* Al₂MoTi₃ (No. 164): r²SCAN+rVV10+SOC DOS near EF (about ±0.2 eV) 0.395 states/eV per atom